First-principles data

bare Mo(110) surface, reaction C12H28NSi* → CH2* + C11H26NSi* at a full inhibitor layer of (dimethylamino)dimethyl(octyl)silane (bound by SiMe2(nOct)(NMe2) → SiC12H28N* + ½ H2; 2.6 per nm²), 1.54 nm² cell | transition-state theory on rev-vdW-DF2//r²SCAN+rVV10 (remark: r2SCAN+rVV10 missed its lab check on layers' densities and losses; an unconfirmed saddle; with estimated vibrations) | forward activation energy from the Arrhenius equation at 250 °C: 0.86 eV | base-10 logarithm of the forward rate constant in s⁻¹ at 250 °C: 5.2 | log10 of the one-way (forward) rate per site in s⁻¹ at 250 °C, with no reverse reaction: 5.2
amorphous HfO2 with 6.7 OH per nm², reaction C7H8N* + H* → toluidine at a full inhibitor layer of p-toluidine (bound by toluidine + OH* → C7H8N* + H2O; 4.2 per nm²), 1.19 nm² cell | transition-state theory on optB88-vdW//r²SCAN+rVV10 (remark: r2SCAN+rVV10 missed its lab check on layers' densities and losses; one patch of a glass that a learned potential made) | forward activation energy from the Arrhenius equation at 250 °C: 0.54 eV | base-10 logarithm of the forward rate constant in s⁻¹ at 250 °C: 7.8 | common logarithm of the rate coefficient for the reverse process (per second) at 250 °C: 10.7 | Arrhenius-form activation energy for release of the gaseous product from the surface at 250 °C: 1.20 eV | log10(k_des/s⁻¹) of the gaseous product at 250 °C: 7.4
bare TiN(100), reaction SiC3H9* + Cl* → SiC2H6Cl* + CH3* at a full inhibitor layer of chlorotrimethylsilane (bound by SiMe3Cl → SiC3H9* + Cl*; 2.2 per nm²), 1.78 nm² cell | transition-state theory on r²SCAN+rVV10 (remark: this method missed its lab check on layers' densities and losses; with estimated vibrations) | forward activation energy from the Arrhenius equation at 250 °C: 1.04 eV | logarithmic forward prefactor log10(ν_f/s⁻¹) at 250 °C: 13.4 | base-10 logarithm of the forward rate constant in s⁻¹ at 250 °C: 3.4 | log10 of the one-way (forward) rate per site in s⁻¹ at 250 °C, with no reverse reaction: 3.4
bare Ru(0001) surface, reaction C7H15F3NSi* → CH2* + C6H13F3NSi* at a full inhibitor layer of (dimethylamino)dimethyl(3,3,3-trifluoropropyl)silane (bound by SiMe2(C2H4CF3)(NMe2) → SiC7H15NF3* + ½ H2; 1.9 per nm²), 1.57 nm² cell | transition-state theory on r²SCAN+rVV10 (remark: this method missed its lab check on layers' densities and losses; with estimated vibrations) | forward activation energy from the Arrhenius equation at 250 °C: 0.16 eV | logarithmic forward prefactor log10(ν_f/s⁻¹) at 250 °C: 12.7 | base-10 logarithm of the forward rate constant in s⁻¹ at 250 °C: 11.2 | log10 of the one-way (forward) rate per site in s⁻¹ at 250 °C, with no reverse reaction: 11.2